Relaxed structures from a DFT study of these cases:
- an O vacancy with added 2 H near the interface of orthorhombic Hf0.5Zr0.5O2(100) on amorphous Al2O3
- an O vacancy near the interface of orthorhombic Hf0.5Zr0.5O2(100) on amorphous Al2O3

They can include metastable forms and reference structures, such as a clean host or a free molecule. Learned potentials proposed many of the starting structures, and made any amorphous part.

A periodic cell (Al54H2Hf25O180Zr25, charge +2), relaxed in r2SCAN:
286
Lattice="11.3069 0 0 0.0483 11.343 0 0 0 24.4208" pbc="T T T"
O 6.19 1.592 0.097
O 7.092 3.973 0.083
O 8.603 6.137 0.145
O 3.611 8.194 0.105
O 7.501 8.714 0.105
O 4.478 10.778 0.088
O 1.38 3.418 0.173
O 4.676 4.488 0.22
O 10.064 10.101 0.367
O 8.931 2.181 0.455
O 11.109 6.463 0.514
O 1.793 10.995 0.529
Zr 6.409 11.092 0.935
Zr 4.126 6.393 1.046
Zr 1.894 1.654 1.142
Zr 8.855 4.275 1.141
Zr 11.08 8.341 1.22
Hf 1.056 5.077 1.413
Hf 9.853 0.627 1.535
Hf 5.525 3.042 1.454
Hf 7.528 7.228 1.493
Hf 3.231 9.737 1.452
O 3.772 1.816 1.809
O 8.157 10.947 1.964
O 10.636 4.025 2.06
O 1.529 8.594 2.063
O 5.911 6.178 2.225
O 9.425 7.927 2.412
O 0.392 1.137 2.495
O 2.778 5.64 2.527
O 5.069 10.211 2.467
O 7.295 3.412 2.568
O 6.052 1.21 2.694
O 3.846 7.997 2.728
O 1.614 3.392 2.78
O 8.353 5.68 2.785
O 10.566 10.268 2.84
O 0.354 6.391 3.108
O 7.076 8.542 3.108
O 2.625 10.934 3.125
O 9.371 1.76 3.204
O 4.857 3.938 3.217
Zr 4.333 0.64 3.708
Zr 8.792 9.66 3.693
Zr 11.125 2.891 3.772
Zr 6.573 5.128 3.85
Zr 2.095 7.425 3.777
Hf 7.535 1.844 4.058
Hf 3.048 4.086 4.1
Hf 9.858 6.371 4.066
Hf 5.305 8.651 4.075
Hf 0.786 10.893 4.084
O 3.15 2.018 4.625
O 0.919 8.852 4.648
O 7.693 11.109 4.623
O 9.968 4.336 4.653
O 5.416 6.609 4.701
O 0.127 1.271 5.131
O 2.387 5.821 5.137
O 9.19 8.092 5.094
O 4.666 10.383 5.123
O 6.911 3.529 5.186
O 5.774 1.3 5.354
O 1.278 3.553 5.399
O 8.065 5.832 5.389
O 3.526 8.122 5.381
O 10.337 10.364 5.418
O 8.821 2.015 5.821
O 4.312 4.286 5.844
O 11.098 6.558 5.824
O 6.593 8.837 5.818
O 2.06 11.068 5.844
Zr 1.932 1.782 6.386
Zr 8.722 4.075 6.397
Zr 4.2 6.359 6.395
Zr 10.987 8.622 6.385
Zr 6.487 10.892 6.362
Hf 9.965 0.606 6.7
Hf 5.466 2.869 6.716
Hf 0.942 5.14 6.714
Hf 7.737 7.415 6.709
Hf 3.236 9.687 6.73
O 3.766 1.691 7.292
O 10.562 3.972 7.293
O 6.054 6.255 7.266
O 1.514 8.564 7.309
O 8.3 10.805 7.303
O 0.439 1.094 7.747
O 2.706 5.65 7.732
O 7.233 3.391 7.757
O 9.498 7.937 7.774
O 5.028 10.182 7.808
O 6.122 1.125 8.002
O 1.6 3.374 8.032
O 8.419 5.66 8.016
O 3.886 7.939 8.008
O 10.638 10.184 8.028
O 9.381 1.746 8.468
O 4.874 3.975 8.484
O 0.342 6.268 8.485
O 7.146 8.499 8.495
O 2.668 10.773 8.524
Zr 4.367 0.565 9.026
Zr 11.102 2.849 9.009
Zr 6.581 5.162 9.009
Zr 2.102 7.371 9.007
Zr 8.839 9.694 9.051
Hf 7.559 1.821 9.331
Hf 3.072 4.01 9.344
Hf 0.803 10.792 9.296
Hf 9.84 6.389 9.352
Hf 5.34 8.587 9.389
O 3.166 1.958 9.911
O 5.354 6.549 9.863
O 0.895 8.774 9.943
O 10.033 4.347 9.972
O 7.69 11.139 9.95
O 0.142 1.173 10.321
O 6.969 3.54 10.323
O 2.397 5.714 10.269
O 9.264 8.111 10.443
O 4.721 10.33 10.539
O 8.018 5.857 10.611
O 5.719 1.339 10.692
O 1.272 3.461 10.699
O 3.498 8.063 10.677
O 10.329 10.405 10.665
O 8.866 2.021 11.098
O 6.702 8.844 11.099
O 4.316 4.213 11.212
O 11.06 6.606 11.249
O 2.047 10.891 11.217
Zr 1.887 1.548 11.496
Zr 8.6 4.062 11.53
Zr 4.112 6.269 11.649
Zr 11.03 8.702 11.647
Zr 6.533 10.891 11.699
Hf 0.849 5.062 11.866
Hf 7.807 7.452 11.994
Hf 10.037 0.685 12.062
Hf 3.394 9.557 12.116
Hf 5.334 2.743 12.189
O 5.942 6.578 12.46
O 8.466 10.771 12.632
O 3.423 1.932 12.74
O 10.435 4.184 12.661
O 2.334 6.005 12.732
O 1.453 8.606 12.838
O 0.399 1.639 12.922
O 7.083 3.477 12.955
O 6.15 0.951 13.192
O 8.576 5.694 13.175
O 9.536 8.17 13.25
O 5.264 9.821 13.236
H 9.53 5.399 13.253
O 10.923 10.367 13.311
O 3.865 7.762 13.398
O 9.422 2.02 13.82
O 1.357 3.91 13.826
Al 5.744 7.945 13.802
Al 10.975 2.993 13.927
O 2.893 10.465 13.903
Al 9.228 9.87 14.019
Al 2.852 2.893 14.12
O 4.378 3.79 14.074
Al 2.131 7.205 14.067
Al 1.219 9.943 14.25
Al 7.928 2.779 14.33
O 0.27 6.417 14.507
Al 6.511 0.299 14.799
Al 7.744 5.809 14.768
Al 10.189 7.453 14.854
Al 4.265 9.968 15.003
O 5.946 5.861 15.072
Al 4.351 5.048 15.242
O 7.963 10.534 15.179
O 2.731 5.82 15.313
O 1.655 8.448 15.322
O 8.178 4.183 15.383
Al 0.971 4.987 15.401
O 7.078 1.8 15.455
O 5.351 8.5 15.474
O 10.191 9.111 15.512
O 2.297 2.232 15.555
O 10.836 3.863 15.576
O 0.842 11.036 15.666
O 8.917 6.674 15.793
O 5.171 11.309 15.784
H 6.112 6.172 16.077
Al 1.659 1.01 16.526
O 3.312 9.956 16.524
Al 9.405 3.975 16.678
Al 11.141 10.041 16.697
Al 8.3 10.285 16.922
O 4.349 4.809 16.994
Al 6.122 8.231 17.044
Al 2.297 8.658 16.982
Al 7.359 1.969 17.16
O 1.168 5.247 17.234
O 9.101 2.327 17.307
O 6.513 6.457 17.367
O 7.862 8.634 17.356
O 9.864 10.91 17.479
Al 4.381 11.063 17.48
Al 2.898 5.66 17.576
O 7.331 0.263 17.691
Al 8.62 6.925 17.723
O 2.818 0.697 17.826
O 0.466 1.41 17.782
O 6.457 3.225 17.803
O 3.155 7.376 17.781
Al 5.855 4.801 17.95
O 0.832 9.212 17.876
O 9.019 5.113 17.98
O 5.345 9.472 17.956
O 10.375 7.21 18.248
Al 10.106 1.197 18.29
Al 0.22 5.883 18.605
O 5.103 0.387 18.965
Al 1.668 1.118 19.177
Al 0.093 8.367 19.334
Al 6.915 0.134 19.419
O 3.137 5.367 19.362
O 1.248 7.011 19.488
Al 5.018 9.233 19.643
O 5.872 4.934 19.69
O 7.985 6.828 19.664
O 10.215 2.169 19.805
O 1.698 2.873 19.757
O 10.863 4.772 19.79
Al 3.083 7.263 19.814
O 8.824 0.223 19.937
O 5.025 7.492 19.867
O 3.243 9.213 19.863
Al 9.054 5.148 19.963
O 0.546 11.216 19.986
O 9.847 8.93 20.13
O 6.835 1.646 20.346
O 8.118 3.727 20.315
Al 3.071 3.893 20.289
O 6.435 10.064 20.34
Al 4.471 1.101 20.436
O 4.472 2.857 20.357
Al 0.109 3.242 20.432
Al 6.325 6.462 20.351
O 2.794 0.558 20.484
Al 6.29 3.385 20.534
Al 8.614 2.009 20.636
Al 10.262 10.624 20.655
Al 2.07 10.268 20.752
O 0.844 8.957 20.979
Al 8.916 7.736 21.139
O 9.303 6.027 21.553
O 3.044 7.192 21.81
O 5.013 0.32 21.959
O 2.526 4.318 21.963
O 7.735 8.729 22.026
O 0.231 2.788 22.134
O 6.432 6.26 22.081
Al 6.332 10.327 22.097
O 6.259 3.516 22.321
O 8.753 2.069 22.394
O 0.459 6.372 22.435
Al 0.272 8.132 22.414
O 2.781 10.131 22.423
O 10.292 10.597 22.403
O 5.295 8.917 22.53
Al 2.12 5.926 22.652
Al 3.593 8.585 22.804
Al 1.802 3.002 22.935
O 9.863 8.014 22.893
Al 3.655 0.168 23.105
Al 6.581 7.797 23.106
Al 10.047 6.021 23.289
O 2.734 1.617 23.398
Al 7.337 2.482 23.448
Al 10.192 2.486 23.409
Al 6.051 4.984 23.419
Al 8.841 9.609 23.401
O 7.441 10.9 23.375
O 10.018 4.241 23.767
O 0.811 8.957 23.833
Al 0.244 10.701 23.817
O 11.135 1.12 24.239
O 5.904 6.699 24.328
O 2.396 5.855 24.381

A periodic cell (Al54H2Hf25O180Zr25, charge +4), relaxed in HSE06:
286
Lattice="11.3069 0 0 0.0483 11.343 0 0 0 24.4208" pbc="T T T"
O 6.21 1.567 0.084
O 7.11 3.945 0.059
O 3.637 8.16 0.101
O 7.537 8.666 0.089
O 4.501 10.749 0.073
O 1.415 3.373 0.179
O 4.701 4.472 0.209
O 8.637 6.096 0.168
O 8.943 2.166 0.442
O 10.075 10.069 0.373
O 11.141 6.456 0.505
O 1.806 10.978 0.519
Zr 6.414 11.076 0.906
Zr 4.145 6.36 1.025
Zr 1.906 1.609 1.13
Zr 8.861 4.243 1.129
Zr 11.091 8.315 1.216
Hf 5.53 3.017 1.435
Hf 1.073 5.05 1.39
Hf 3.238 9.715 1.434
Hf 9.856 0.606 1.526
Hf 7.543 7.205 1.484
O 3.772 1.804 1.814
O 8.15 10.939 1.959
O 10.637 4.043 2.065
O 1.518 8.611 2.076
O 5.901 6.208 2.234
O 9.434 7.915 2.416
O 0.394 1.135 2.484
O 7.285 3.409 2.548
O 2.776 5.644 2.51
O 5.065 10.207 2.455
O 6.047 1.2 2.681
O 3.829 7.998 2.735
O 1.607 3.392 2.779
O 8.341 5.664 2.793
O 10.546 10.275 2.848
O 0.358 6.409 3.099
O 7.082 8.542 3.096
O 2.628 10.948 3.1
O 9.373 1.774 3.179
O 4.86 3.951 3.192
Zr 4.325 0.633 3.673
Zr 11.118 2.89 3.74
Zr 8.774 9.652 3.668
Zr 6.559 5.124 3.823
Zr 2.082 7.424 3.759
Hf 7.532 1.837 4.023
Hf 9.857 6.371 4.049
Hf 3.046 4.089 4.072
Hf 5.304 8.641 4.054
Hf 0.785 10.886 4.06
O 3.169 2.029 4.624
O 7.712 11.11 4.63
O 9.98 4.34 4.652
O 5.438 6.61 4.718
O 0.941 8.86 4.668
O 0.128 1.273 5.107
O 2.389 5.826 5.124
O 9.189 8.097 5.091
O 4.669 10.38 5.105
O 6.907 3.527 5.151
O 5.774 1.294 5.336
O 1.274 3.556 5.386
O 8.068 5.824 5.407
O 3.536 8.113 5.396
O 10.346 10.361 5.417
O 8.826 2.039 5.787
O 4.313 4.314 5.828
O 11.101 6.584 5.814
O 6.598 8.854 5.812
O 2.072 11.094 5.819
Zr 1.918 1.787 6.334
Zr 6.477 10.892 6.327
Zr 8.716 4.066 6.35
Zr 4.206 6.359 6.375
Zr 10.966 8.627 6.362
Hf 9.951 0.611 6.661
Hf 5.451 2.874 6.662
Hf 0.94 5.157 6.672
Hf 7.723 7.418 6.703
Hf 3.227 9.697 6.699
O 3.732 1.757 7.29
O 10.536 4.042 7.282
O 6.033 6.287 7.294
O 1.495 8.593 7.325
O 8.278 10.848 7.316
O 0.416 1.123 7.717
O 7.201 3.421 7.707
O 2.686 5.684 7.73
O 9.484 7.949 7.781
O 5.003 10.215 7.787
O 6.08 1.156 7.979
O 1.559 3.408 8.012
O 10.608 10.206 8.025
O 8.38 5.689 8.079
O 3.869 7.958 8.051
O 9.365 1.807 8.407
O 4.863 4.017 8.474
O 0.341 6.303 8.492
O 7.138 8.56 8.484
O 2.65 10.827 8.481
Zr 11.051 2.897 8.946
Zr 4.319 0.626 8.975
Zr 6.582 5.123 8.986
Zr 2.063 7.419 8.971
Zr 8.802 9.723 9.023
Hf 0.784 10.871 9.241
Hf 7.54 1.853 9.267
Hf 3.033 4.031 9.279
Hf 9.845 6.377 9.356
Hf 5.335 8.659 9.362
O 3.118 2.016 9.894
O 9.991 4.342 9.947
O 5.493 6.611 9.918
O 7.681 11.191 9.946
O 0.926 8.855 9.965
O 0.108 1.246 10.285
O 7.07 3.572 10.279
O 2.454 5.769 10.277
O 9.255 8.107 10.455
O 4.707 10.39 10.47
O 5.674 1.399 10.679
O 1.277 3.588 10.732
O 3.527 8.117 10.729
O 10.314 10.429 10.652
O 8.088 5.841 10.813
O 8.864 1.997 11.018
O 6.764 8.957 11.096
O 2.029 11.022 11.127
O 4.376 4.263 11.184
O 11.163 6.688 11.226
Zr 1.807 1.681 11.46
Zr 4.156 6.256 11.477
Zr 8.729 3.923 11.595
Zr 11.05 8.72 11.595
Zr 6.475 10.964 11.652
Hf 0.969 5.205 11.948
Hf 7.781 7.454 11.912
Hf 10.004 0.679 12.007
Hf 3.299 9.725 12.008
Hf 5.279 2.748 12.223
O 5.73 7.077 12.538
O 10.468 4.4 12.592
O 3.355 1.981 12.701
O 8.422 10.862 12.698
O 2.552 6.222 12.798
O 1.438 8.655 12.848
O 0.288 1.71 12.892
O 6.998 3.664 12.96
O 5.09 10.034 13.126
O 6.177 1.058 13.17
H 7.224 5.368 13.297
O 9.313 8.178 13.269
O 10.869 10.367 13.276
O 9.282 2.364 13.59
O 7.84 6.07 13.595
Al 10.915 3.152 13.828
O 1.363 3.982 13.771
O 2.693 10.673 13.776
Al 9.236 9.898 14.007
Al 2.791 2.876 14.125
O 4.346 3.695 14.145
Al 2.06 7.299 14.205
Al 5.316 7.499 14.161
O 3.734 8.198 14.211
Al 1.124 10 14.234
Al 7.811 2.919 14.351
O 0.276 6.445 14.474
Al 6.492 0.303 14.742
Al 10.118 7.409 14.834
Al 4.042 10.062 14.757
O 5.638 5.96 14.951
H 6.911 9.131 15.182
O 7.853 10.38 15.175
Al 4.259 4.969 15.304
O 7.183 1.727 15.429
Al 0.947 4.995 15.437
O 2.661 5.785 15.367
Al 7.453 5.869 15.426
O 6.348 8.325 15.35
O 1.411 8.535 15.399
O 10.79 3.898 15.517
O 10.115 9.108 15.476
O 2.176 2.285 15.558
O 8.043 4.187 15.569
O 0.779 11.065 15.658
O 5.133 11.221 15.655
O 8.965 6.686 15.922
O 3.359 9.836 16.393
Al 1.608 1.019 16.518
Al 9.438 3.926 16.717
Al 11.181 9.947 16.669
O 4.34 4.745 17.038
Al 2.29 8.629 16.984
Al 8.365 10.214 16.952
Al 7.421 1.91 17.15
O 6.758 6.256 17.228
Al 6.345 8.036 17.19
O 9.149 2.271 17.321
O 1.155 5.182 17.275
O 9.915 10.863 17.445
Al 4.39 10.957 17.37
O 7.996 8.585 17.529
Al 2.887 5.609 17.617
O 7.357 0.195 17.655
O 2.829 0.603 17.736
O 3.16 7.328 17.731
O 0.486 1.389 17.82
O 6.449 3.116 17.781
Al 8.791 6.872 17.835
O 5.384 9.32 17.798
Al 5.886 4.705 17.916
O 0.873 9.212 17.915
O 9.197 5.059 18.039
Al 10.135 1.123 18.338
O 10.486 7.186 18.309
Al 0.265 5.823 18.677
O 5.106 0.176 18.925
Al 1.714 1.056 19.157
Al 6.976 0.061 19.391
O 3.18 5.325 19.383
Al 0.175 8.335 19.374
O 1.326 6.971 19.505
Al 5.068 9.237 19.536
O 5.923 4.891 19.648
O 8.058 6.754 19.671
O 5.135 7.466 19.736
O 10.246 2.14 19.825
O 1.75 2.807 19.762
Al 3.147 7.224 19.816
O 3.306 9.155 19.827
O 8.892 0.186 19.879
O 10.936 4.734 19.893
Al 9.122 5.077 20.03
O 0.591 11.173 19.993
O 9.913 8.88 20.163
O 6.859 1.579 20.287
O 4.517 2.783 20.303
O 8.137 3.675 20.305
Al 3.116 3.833 20.29
Al 6.378 6.412 20.336
O 6.507 9.985 20.295
O 2.855 0.49 20.429
Al 4.532 1.021 20.379
Al 0.168 3.173 20.454
Al 6.315 3.334 20.512
Al 8.643 1.968 20.628
Al 2.134 10.218 20.739
Al 10.317 10.577 20.662
O 0.909 8.921 20.998
Al 8.973 7.695 21.17
O 9.325 5.983 21.594
O 3.121 7.144 21.793
O 5.058 0.253 21.913
O 2.563 4.27 21.956
O 7.771 8.688 22.019
O 6.446 6.221 22.062
Al 6.376 10.254 22.063
O 0.27 2.735 22.154
O 6.277 3.474 22.298
O 8.771 2.034 22.386
O 0.503 6.357 22.435
Al 0.306 8.111 22.431
O 2.838 10.088 22.405
O 10.312 10.561 22.406
O 5.339 8.865 22.518
Al 2.162 5.891 22.628
Al 3.643 8.545 22.795
Al 1.842 2.964 22.941
O 9.895 7.981 22.9
Al 3.704 0.134 23.073
Al 6.617 7.75 23.097
Al 10.089 5.991 23.31
O 2.773 1.575 23.39
Al 7.359 2.456 23.436
Al 10.214 2.459 23.408
Al 6.069 4.949 23.399
Al 8.86 9.573 23.403
O 7.449 10.85 23.369
O 10.055 4.212 23.782
Al 0.251 10.676 23.822
O 0.828 8.941 23.851
O 11.139 1.089 24.248
O 5.936 6.656 24.318
O 2.426 5.816 24.362

A periodic cell (Al54H2Hf25O180Zr25, charge +4), relaxed in HSE06:
286
Lattice="11.3069 0 0 0.0483 11.343 0 0 0 24.4208" pbc="T T T"
O 6.206 1.57 0.097
O 7.104 3.949 0.071
O 3.621 8.165 0.104
O 7.521 8.677 0.093
O 4.486 10.759 0.072
O 1.405 3.375 0.185
O 4.695 4.478 0.219
O 8.63 6.1 0.17
O 8.934 2.169 0.447
O 10.065 10.075 0.374
O 11.134 6.456 0.516
O 1.793 10.978 0.52
Zr 6.408 11.076 0.9
Zr 4.139 6.367 1.028
Zr 1.904 1.609 1.128
Zr 8.859 4.249 1.133
Zr 11.088 8.32 1.206
Hf 5.529 3.024 1.444
Hf 1.071 5.053 1.399
Hf 3.231 9.722 1.434
Hf 9.853 0.616 1.526
Hf 7.539 7.211 1.481
O 3.769 1.812 1.818
O 8.144 10.949 1.96
O 10.634 4.049 2.074
O 1.513 8.615 2.074
O 5.901 6.212 2.236
O 9.435 7.927 2.416
O 0.392 1.147 2.487
O 2.778 5.652 2.519
O 5.062 10.218 2.456
O 7.285 3.42 2.56
O 6.046 1.213 2.698
O 3.827 8.01 2.734
O 1.607 3.404 2.792
O 8.346 5.673 2.789
O 10.542 10.292 2.854
O 0.362 6.412 3.108
O 7.081 8.553 3.094
O 2.625 10.959 3.103
O 9.374 1.784 3.187
O 4.861 3.957 3.202
Zr 4.321 0.649 3.678
Zr 11.12 2.901 3.746
Zr 8.768 9.669 3.658
Zr 6.562 5.138 3.824
Zr 2.083 7.436 3.757
Hf 7.535 1.854 4.034
Hf 9.859 6.389 4.044
Hf 3.051 4.098 4.083
Hf 5.301 8.662 4.05
Hf 0.782 10.907 4.065
O 3.171 2.04 4.636
O 7.723 11.13 4.635
O 9.993 4.359 4.666
O 5.431 6.629 4.71
O 0.943 8.875 4.666
O 0.136 1.294 5.118
O 2.395 5.842 5.134
O 9.202 8.121 5.088
O 4.673 10.402 5.11
O 6.918 3.548 5.168
O 5.786 1.312 5.354
O 1.284 3.571 5.407
O 8.065 5.854 5.375
O 3.535 8.136 5.391
O 10.361 10.389 5.432
O 8.835 2.059 5.809
O 4.326 4.331 5.833
O 11.104 6.598 5.827
O 6.608 8.881 5.8
O 2.072 11.11 5.827
Zr 8.728 4.1 6.346
Zr 6.495 10.913 6.332
Zr 1.921 1.801 6.355
Zr 4.204 6.381 6.362
Zr 10.987 8.651 6.361
Hf 9.961 0.635 6.68
Hf 5.466 2.891 6.678
Hf 0.949 5.17 6.687
Hf 7.754 7.456 6.67
Hf 3.24 9.723 6.7
O 3.747 1.773 7.298
O 10.541 4.062 7.318
O 6.049 6.328 7.267
O 1.509 8.612 7.335
O 8.292 10.859 7.324
O 0.418 1.149 7.735
O 7.219 3.448 7.733
O 2.704 5.703 7.741
O 9.502 7.977 7.768
O 5.023 10.238 7.789
O 6.109 1.186 8.011
O 1.561 3.429 8.044
O 8.427 5.7 7.981
O 3.885 7.986 8.039
O 10.622 10.221 8.033
O 9.368 1.824 8.46
O 4.871 4.05 8.469
O 0.376 6.321 8.507
O 7.16 8.569 8.476
O 2.662 10.85 8.484
Zr 6.601 5.184 8.907
Zr 4.344 0.639 8.98
Zr 11.036 2.936 8.998
Zr 2.096 7.442 8.974
Zr 8.822 9.749 9.035
Hf 7.554 1.89 9.334
Hf 3.053 4.05 9.281
Hf 9.859 6.399 9.298
Hf 0.79 10.884 9.252
Hf 5.355 8.678 9.354
O 3.166 2.047 9.901
O 5.448 6.614 9.88
O 9.979 4.406 10.014
O 0.945 8.852 9.981
O 7.731 11.234 9.971
O 0.125 1.263 10.292
O 7 3.642 10.308
O 2.465 5.777 10.303
O 9.313 8.113 10.434
O 8.002 5.947 10.544
O 4.727 10.402 10.468
O 5.714 1.404 10.698
O 1.267 3.596 10.745
O 3.555 8.119 10.738
O 10.333 10.445 10.655
O 8.87 2.139 11.126
O 6.793 8.96 11.065
O 2.058 11.027 11.122
O 4.378 4.266 11.236
O 11.143 6.655 11.313
Zr 1.849 1.679 11.447
Zr 4.222 6.259 11.481
Zr 8.504 4.177 11.57
Zr 11.062 8.743 11.613
Zr 6.5 10.945 11.664
Hf 1.058 5.228 11.934
Hf 7.84 7.439 11.858
Hf 9.996 0.748 12.019
Hf 3.314 9.722 12.01
Hf 5.296 2.716 12.252
O 5.835 7.063 12.541
O 3.372 1.97 12.723
O 8.432 10.875 12.679
O 10.429 4.33 12.756
O 2.594 6.222 12.792
O 1.465 8.637 12.847
O 0.375 1.696 12.869
O 7.073 3.431 12.974
O 8.22 5.801 13.14
O 5.103 9.951 13.126
O 6.117 0.973 13.192
O 9.31 8.221 13.246
H 10.124 5.064 13.314
O 10.892 10.357 13.268
O 9.466 2.041 13.809
O 1.391 3.988 13.758
O 2.718 10.627 13.796
Al 11.03 2.972 13.963
Al 9.244 9.927 13.995
Al 2.818 2.881 14.138
Al 5.38 7.514 14.147
O 4.378 3.686 14.18
Al 2.1 7.285 14.206
O 3.766 8.129 14.238
Al 1.134 9.974 14.237
Al 7.937 2.7 14.321
O 0.239 6.408 14.45
Al 6.452 0.257 14.767
Al 7.646 5.641 14.837
Al 10.094 7.426 14.81
Al 4.055 9.992 14.785
O 5.82 5.927 14.866
H 6.9 9.16 15.192
O 7.85 10.372 15.165
Al 4.359 5.003 15.295
O 2.705 5.778 15.339
O 7.144 1.675 15.445
O 8.176 4.074 15.412
Al 0.98 4.992 15.433
O 6.258 8.416 15.367
O 1.414 8.49 15.391
O 2.068 2.252 15.494
O 10.851 3.863 15.55
O 10.111 9.099 15.467
O 8.827 6.642 15.723
O 0.776 11.03 15.661
O 5.103 11.186 15.678
O 3.342 9.802 16.414
Al 1.588 0.992 16.516
Al 9.444 3.88 16.697
Al 11.154 9.935 16.671
Al 8.35 10.215 16.948
O 4.383 4.805 17.027
Al 2.262 8.605 16.995
Al 7.401 1.903 17.155
Al 6.335 8.044 17.175
O 9.138 2.239 17.313
O 1.171 5.194 17.253
O 6.72 6.339 17.433
Al 4.37 10.93 17.392
O 9.899 10.856 17.444
O 7.998 8.583 17.478
Al 2.903 5.605 17.624
O 7.339 0.186 17.66
O 2.812 0.6 17.728
O 6.49 3.182 17.721
O 0.467 1.38 17.813
Al 8.66 6.812 17.768
O 3.137 7.323 17.758
O 5.37 9.308 17.84
Al 5.933 4.77 17.924
O 0.84 9.192 17.909
O 9.16 5.038 17.974
O 10.407 7.169 18.234
Al 10.118 1.105 18.348
Al 0.21 5.822 18.622
O 5.092 0.213 18.914
Al 1.69 1.057 19.154
Al 0.109 8.31 19.345
Al 6.943 0.057 19.39
O 3.149 5.319 19.388
O 1.262 6.957 19.486
Al 5.039 9.192 19.566
O 5.887 4.865 19.674
O 8.047 6.729 19.706
O 10.23 2.137 19.823
O 1.729 2.809 19.76
Al 3.099 7.216 19.821
O 5.07 7.446 19.821
O 3.269 9.154 19.821
O 8.876 0.18 19.879
O 10.895 4.733 19.851
Al 9.093 5.087 20.039
O 0.561 11.172 19.982
O 9.873 8.864 20.155
O 6.849 1.582 20.282
O 4.493 2.774 20.324
O 8.122 3.675 20.311
Al 3.1 3.83 20.296
Al 6.349 6.393 20.338
O 6.467 9.987 20.302
O 2.825 0.483 20.423
Al 4.501 1.016 20.377
Al 0.144 3.185 20.443
Al 6.295 3.327 20.53
Al 8.628 1.966 20.627
Al 2.098 10.21 20.728
Al 10.296 10.559 20.657
O 0.866 8.918 20.979
Al 8.943 7.676 21.172
O 9.321 5.971 21.612
O 3.07 7.154 21.801
O 5.033 0.256 21.914
O 2.548 4.272 21.963
O 7.751 8.688 22.022
O 0.251 2.751 22.148
O 6.434 6.217 22.073
Al 6.349 10.258 22.067
O 6.266 3.468 22.315
O 8.759 2.035 22.388
O 0.483 6.352 22.447
Al 0.287 8.107 22.421
O 2.808 10.089 22.399
O 10.292 10.558 22.403
O 5.314 8.868 22.526
Al 2.141 5.888 22.639
Al 3.615 8.547 22.795
Al 1.821 2.966 22.942
O 9.878 7.982 22.905
Al 3.678 0.133 23.07
Al 6.596 7.753 23.095
Al 10.08 5.991 23.315
O 2.75 1.574 23.392
Al 7.352 2.458 23.444
Al 10.201 2.462 23.404
Al 6.063 4.95 23.406
Al 8.846 9.573 23.398
O 7.43 10.854 23.367
O 10.047 4.212 23.794
O 0.813 8.942 23.839
Al 0.236 10.677 23.814
O 11.13 1.091 24.242
O 5.928 6.664 24.327
O 2.419 5.817 24.371
